Computed values

Compound  Symmetry  Case  Method  Remark  Result
TiNb4TaC6  P1  P substituting for C (next to 3 Nb, 1 Ta and 2 Ti), 1 in 18  r²SCAN  -  DOS within ~0.4 eV of E_F 0.326 states/eV per atom
A15 V3Pt  Pm-3n  Nb substituting for V, 1 in 24  PET-OMAD-S (machine-learned potential)  -  substitutional energy 0.31 eV
Ga₄PtIr₃  P4/mmm  (110) surface plane, 8.2 Å film  HISS  -  computed band gap 0.00 eV
CoIr₂Ru  P4/mmm  (110) surface plane, 3.8 Å film  optPBE-vdW  -  electron work function 5.45 eV
TaInO₃  C2/m  (010) surface plane, 8.3 Å film  DFT-LDA  doubtful: it includes the strain energy of another functional's geometry  E_surf 1.10 J m⁻²
Ag₈LaTe₆  R3̄  -  r²SCAN  -  lowest zone-centre optic mode frequency (negative when imaginary) 19.70 cm^-1
Pd₃Ca₂Si  R3̄m  -  HISS  -  DOS within ~0.4 eV of E_F 0.205 states/eV per atom
Co₃Nb  R3̄m  (0001) surface plane, 14.4 Å film  GGA-PBEsol  -  E_surf 2.90 J m⁻²
Ga₄ZnCu₃Ca₂  P4̄m2  -  HSE12s  -  DOS within ~0.4 eV of E_F 0.336 states/eV per atom
Bi₂RbCsS₄  C2  -  mBEEF  -  computed band gap 2.17 eV
Rb₃CsTeSSe₄  Cm  -  r²SCAN  -  heat of formation -0.97 eV/atom
Ga3AlPSb3  P3m1  -  GGA-PBEsol  -  lowest zone-centre optic mode frequency (negative when imaginary) 35.45 cm^-1